Cl1 Dy1 Mo1 O4 (C2/m, no. 12), Zr dopant on a Dy site (ZrDy) by HSE06 (remark: further charges may be stable; 4f levels left out) -> E(+/0) - E_VBM 2.97 eV, E_CBM - E(+/0) 0.83 eV
Ga2 O9 Y4 (P21/c, no. 14), Y vacancy (VY), 4e site (0.41, 0.63, 0.06) by r²SCAN with HSE06 band edges (remark: further charges may be stable) -> number of unpaired electrons per defect of charge +3 0.00, number of unpaired electrons per defect of charge +2 1, number of unpaired electrons per defect of charge +1 0.00, number of unpaired electrons per defect of charge -2 1, number of unpaired electrons per defect of charge -3 0.00
Br5 Rb1 Sn2 (I4/mcm, no. 140), (101) surface plane, top layer half a plane of Br, then Br and Sn, from the bulk band edges by HSE06 -> electron affinity χ 3.7 eV
Al1 As8 Ga7 (F-43m, no. 216), Mg dopant on an Al site (MgAl), in the growth limit that most favours this defect by r²SCAN with HSE06 band edges -> energy of defect formation with the Fermi level at the gap centre 0.40 eV
SrMgSi (Pnma), La on Sr's site by r²SCAN with HSE06 band edges -> E(+/0) - E_VBM 0.35 eV, E_CBM - E(+/0) 0.01 eV
As2 Ba1 (Pc, no. 7), (011) surface plane, top layer As, then Ba by r²SCAN+rVV10 -> E_vac − E_F 3.6 eV
SiC (P63mc), B on Si's site, site 2b at 1/3 2/3 0.06, in the growth that favours it most by r²SCAN with HSE06 band edges (remark: further charges may be stable) -> defect formation energy ΔH_D,q (q = +1, E_F = E_V) 2.82 eV, defect formation energy ΔH_D,q (q = -1, E_F = E_V) 2.95 eV
Se6 Ti2 Zr1 (C2/m, no. 12) by HSE06 -> computed E_g (1L) 0.46 eV
rock salt calcium sulphide (Fm-3m, no. 225), (100) surface plane, top layer CaS, then CaS, from the bulk band edges by HSE06 -> electron affinity χ 2.0 eV
Ba1 Rh2 Si9 (C2/c, no. 15), (001) surface plane, top layer Si, then 2 Si, from the bulk band edges by r²SCAN -> ionisation energy 4.5 eV
2H-tin(IV) sulfide, Ga dopant on a Sn site (GaSn) by r²SCAN+rVV10 with HSE06 band edges -> number of unpaired electrons per defect of charge +1 0.00, number of unpaired electrons per defect of charge 0 1, number of unpaired electrons per defect of charge -1 0.00
Cu1 Ge1 Se7 Y3 (P63, no. 173), Se vacancy (VSe), Wyckoff position 6c at (0.09, 0.57, 0.75), growth conditions giving the defect its lowest formation energy by r²SCAN with HSE06 band edges (remark: further charges may be stable) -> energy of defect formation with the Fermi level at the gap centre 1.28 eV
barium hexafluoroantimonate (P-1, no. 2), Ge dopant on a Sb site (GeSb) by r²SCAN+rVV10 with HSE06 band edges (remark: further charges may be stable) -> emission linewidth at 300 K for electron capture by the 0 charge state 0.92 eV
Zn2TeSe (P3m1), (10-10) surface, ending in ZnTe over ZnSe, from the bulk band edges by r²SCAN+rVV10 -> electron affinity χ 4.3 eV
LaTi0.25Y0.75O3 (Pnma, no. 62), substitutionally disordered alloy by r²SCAN+U -> heat of mixing 21.1 meV per atom, regular solution parameter Ω 0.563 eV per shared site, net spin magnetization 0.00 μB per atom, crystal density 6.03 g/cm³, relative excess volume V^E/V_Vegard 0.3 %
Al2GeO5 (Pnnm), (101) surface, ending in O over O and AlGe, from the bulk band edges by r²SCAN -> electron affinity χ 3.5 eV
In2 Se4 Te1 (I4/m, no. 87), Se antisite on the In site (SeIn) by r²SCAN+rVV10 with HSE06 band edges (remark: further charges may be stable) -> ZPL (e⁻ capture at q = 0) 1.26 eV, relaxation energy E_rel (electron capture, initial charge 0) 0.34 eV, mean energy of the phonons coupled to electron capture by a center of charge 0 13 meV, lower-bound Huang-Rhys factor for capture of an electron by the defect with charge 0 25.7, classical barrier for electron capture by multiphonon emission at a center of charge 0 0.61 eV, free-to-bound emission peak (radiative electron capture, initial q = 0) 0.91 eV
MoS2 (P63/mmc), Ge migration by the interstitial mechanism, bulk 2H, charge +2 by HSE06 (remark: r2SCAN's barrier changed by -0.16 eV from the smaller supercell to the larger, so it may not be converged in the cell's size) -> migration energy in the (0 0 1) plane 1.26 eV
Ba2 O9 V3 (P21, no. 4), (001) surface plane, top layer O, then BaO by r²SCAN -> depth of empty surface states below the conduction band minimum 0.10 eV, mean of the two principal surface stresses (tension positive) 0.7 N/m
alpha-sodium ferrite, (10-14) surface plane, top layer O, then NaFe, from the bulk band edges by HSE06 -> electron affinity χ 2.6 eV
Al1 Ga3 O6 (P-1, no. 2), Cl dopant on an O site (ClO), most favourable growth environment for this defect, position 2i, (x, y, z) = (0.23, 0.33, 0.39) by r²SCAN with HSE06 band edges -> defect formation energy ΔH_D,q (q = +1, E_F = E_V) -1.61 eV, defect formation energy ΔH_D,q (q = 0, E_F = E_V) 2.98 eV
Cu1.083Ag1.917AsS4 (Pmn21), random alloy by r²SCAN -> heat of mixing 14.6 meV per atom, regular solution parameter Ω 0.169 eV per shared site, crystal density 4.77 g/cm³, relative excess volume V^E/V_Vegard -0.3 %
Bi1 O19 Ta7 (P-6c2, no. 188) by r²SCAN -> computed bandgap energy 3.6 eV
Hf2 O5 Se2 Y2 (I4/mmm, no. 139), Se vacancy (VSe) by r²SCAN with HSE06 band edges (remark: further charges may be stable) -> number of unpaired electrons per defect of charge +2 0.00, number of unpaired electrons per defect of charge +1 1, number of unpaired electrons per defect of charge 0 0.00
Ba1 P3 Pt2 (P21/c, no. 14), interstitial H atom (H_i), in the growth limit that most favours this defect by r²SCAN with HSE06 band edges -> defect formation energy ΔH_D,q (q = +1, E_F = E_V) 0.52 eV, defect formation energy ΔH_D,q (q = 0, E_F = E_V) 0.98 eV, defect formation energy ΔH_D,q (q = -1, E_F = E_V) 1.78 eV
Ag1 In1 S4 Zn2 (I-42m, no. 121), Zn antisite on the Ag site (ZnAg), in the growth limit that most favours this defect by r²SCAN with HSE06 band edges -> energy of defect formation with the Fermi level at the gap centre 0.02 eV
Hg1 P2 (Pna21, no. 33), P vacancy (VP), on the 4a site, fractional coordinates 0.01, 0.73, 0.15 by r²SCAN with HSE06 band edges (remark: further charges may be stable) -> E(+/0) - E_VBM 0.65 eV, E_CBM - E(+/0) 1.27 eV, E(0/-) - E_VBM 0.86 eV, E_CBM - E(0/-) 1.05 eV
Cd7 Hg1 Te8 (F-43m, no. 216), Cd–Hg antisite pair, charge: 0 by r²SCAN+rVV10 -> formation energy of a close antisite pair 0.00 eV
N6 Sc1 Y5 (C2/m, no. 12), O dopant on a N site (ON), on the 8j site with fractional coordinates 0.24, 0.34, 0.75 by HSE06 -> E(+/0) - E_VBM 1.07 eV, E_CBM - E(+/0) 0.00 eV
diamond-cubic carbon, interstitial H (H_i) diffusion, q = -1 by RPA+ on r²SCAN's orbitals -> activation energy for 3D migration 2.29 eV
elpasolite CABB, (110) surface plane, top layer half a plane of Br, then Cs2AgBiBr2, from the bulk band edges by r²SCAN+rVV10 -> electron affinity χ 4.2 eV
Ba1 Mo4 O16 P2 (I-42m, no. 121), interstitial H atom (H_i), in the growth limit that most favours this defect by r²SCAN with HSE06 band edges -> energy of defect formation with the Fermi level at the gap centre 1.09 eV